LaMg₂Sb₂ [No. 164] was studied in r2SCAN+rVV10, where its heat of formation equals -0.85 eV/atom.